MoO⁺ + NH2 dissociation channel of isolated MoO(NH2)⁺
functional: ωB97M-V//ωB97X-D3(BJ)
remark: not checked against measurements; a ground state's spin is unsure
fragmentation energy at 0 K: 4.01 eV

gas-phase dissociation ScHEt2⁺ → ScEt2 + H⁺
functional: ωB97M-V//ωB97X-D3(BJ)
remark: not checked against measurements
fragmentation energy at 0 K: 9.16 eV

vacuum-separated HfO2 (101) slab containing 8 cation planes and constructed from the non-centrosymmetric orthorhombic structure (space group Pca2_1), polar along c, each face carrying 1 × 2 F in place of 1 O per 36 Å²
functional: PBEsol on r²SCAN+rVV10 geometries
remark: not checked against measurements; it may have no barrier to the lower form; only metastable
difference in vacuum energy level, positively poled face minus negatively poled face: -2.14 eV

α-quartz SiO2 [P3221], Ag on Si's site, in the growth that favours it most, with chemical potentials relative to the elements of 0 eV for Ag and -6.86 eV for Si
functional: r²SCAN with HSE06 band edges
remark: not converged with the cell's size; not checked against measurements
charge-state +2 formation energy (EF at the VB maximum): 3.77 eV
charge-state +1 formation energy (EF at the VB maximum): 5.20 eV
charge-state 0 formation energy (EF at the VB maximum): 6.09 eV
charge-state -1 formation energy (EF at the VB maximum): 8.80 eV
formation energy with the Fermi level at midgap: 4.90 eV